Simulation summary

Task: estimate the DFT-PBEsol result for MoO3 (P6/mmm).
Answer: density 4.019 g/cm³, mean distance to the nearest neighbour 1.895 Å, lattice constant a 7.375 Å, lattice constant c 3.789 Å and mean distance from Mo to its 6 nearest neighbours 1.896 Å
Experimentally, MoO3 (molybdite, Pnma) has a density of 4.72 g/cm³.